wurtzite-type Al<sub>0.75</sub>Sc<sub>0.25</sub>N with lanthanum substituted on 8.33% of the cation sites, (0001) film, ε<sub>xx</sub> = ε<sub>yy</sub> = +2%, single SQS cell (Al<sub>32</sub>Sc<sub>12</sub>La<sub>4</sub>N<sub>48</sub>), lowest unconstrained switching pathway found, 48 f.u. switched / DFT (LDA) (remark: not checked against measurements) / energy barrier for polarization reversal 48.5 meV per formula unit
N occupying the oxygen site in a-InGaZnO<sub>4</sub> cooled from the melt at 3 K/ps, O position, pre-defect bond distances (Å): 1.88 (Ga), 2.02 (Zn), 2.10 (Zn), 2.29 (In) / DFT (r2SCAN) (remark: a learned potential made the glass; not checked against measurements, and a related check on crystals missed; a single hole may be bound too weakly; one site in one model; includes a lasting rearrangement of the glass) / donor level (+/0) below E<sub>c</sub> 0.16 eV / donor level (+/0) above E<sub>v</sub> 1.31 eV
thermal ALD of Ru on Ru(0001) from Ru(tmm)(CO)3, then CH3CH2I, then H2, doses: 10 Pa for 2 s then 100 Pa for 10 s then 100 Pa for 10 s, with 5 s purges, tmm: trimethylenemethane / a mean-field microkinetic model on optB88-vdW//rev-vdW-DF2 (worse than guessing on published processes) (remark: this model missed its lab check; the model has no sink for the precursor's carbon, so any that stays limits growth; unlimited, CVD-like growth from an endless supply of gas, with solid C favoured; the precursor alone deposits more if its residues can form a compound) / net Ru growth per cycle at 400 °C 6.2 atoms/nm²
bare cubic TaN(100), distorted, C atom (bonded to H and 2 O, and to N of the surface) of intact adsorbed HCOOH, coverage 0.65 per nm² / PBEsol ΔSCF on r2SCAN+rVV10 geometries (remark: its lab check passed, but had no case like this; the thin slab distorts; the surface is metastable, as it has a lower form; the slab is probably too thin, so it may be 0.4 eV off; at best metastable, as a reacted form is lower) / BE(C 1s) relative to the Fermi edge with single-line experimental calibration 288.60 eV
amorphous In-Ga-Zn oxide (In:Ga:Zn = 1:2:1), O atom (bonded to 1 In, 1 Ga and 2 Zn; 3.44 Å from the defect) at interstitial H (charge +1; as a hydroxyl; nearest metals Ga at 2.4 Å, Ga at 2.4 Å, Ga at 2.7 Å, Ga at 2.8 Å and Ga at 3.2 Å) / DFT (r2SCAN) (remark: not checked against measurements; a learned potential made the glass; includes a lasting rearrangement of the glass; without the cell's charged background, about 0.2 eV higher per unit of positive charge; with the core hole its sign may differ) / initial-state O 1s binding energy relative to the average for oxygen in the defect-free film -0.04 eV / initial-state chemical shift of the O 1s XPS binding energy from the same atom's defect-free value -0.17 eV
Ge-doped tetragonal Hf<sub>0.5</sub>Zr<sub>0.5</sub>O<sub>2</sub> (P42/nmc) with 6.25% of the cation sites substituted, in-plane lattice fixed to the polar phase's (111) plane at -2% biaxial strain, most stable orientation of this phase, one Hf<sub>15</sub>Zr<sub>15</sub>Ge<sub>2</sub>O<sub>64</sub> special quasirandom structure / HSE06 on r2SCAN+rVV10 geometries (remark: not checked against measurements; the tetragonal cell is distorted, and is tetragonal only on average) / ΔE<sub>HOMO</sub> relative to the polar Pca2_1 film, aligned at the anions -0.05 eV / CBO with respect to the polar Pca21 film, aligned at the anions 0.15 eV
gas-phase dissociative electron attachment e⁻ + guan → (CH3)2NC(N)NCH(CH3)2⁻ + iPr, parent molecule: the neutral radical of the N,N'-diisopropyl-2-dimethylamidoguanidinato ligand / PBE0-D3(BJ)//ωB97X-D3(BJ) (remark: not checked against measurements) / thermochemical threshold at 0 K 1.14 eV
cobalt disilicide (Fm-3m), (1 1 1) slab, outer planes as cut: Si/Si/Co/Si at depths of 0.0/1.5/2.3/3.1 Å / optB88-vdW//rev-vdW-DF2 (remark: not checked against measurements) / work function φ 5.60 eV; vs experimental value: CoSi2 (Fm-3m): work function = 4.55 eV (polycrystal)